* intermetallic ZrIr (No. 11), neutral zirconium on the iridium site (14-fold site), cell size N_atoms = 32: r²SCAN average displacement of first-nearest-neighbor atoms away from the defect site 0.021 Å, maximum host-atom displacement 0.205 Å
* W3Si5C8 (No. 8), neutral vacancy on the tungsten sublattice (site 2 of 3), cell size N_atoms = 32: r²SCAN average displacement of first-nearest-neighbor atoms away from the defect site 0.017 Å, maximum host-atom displacement 0.226 Å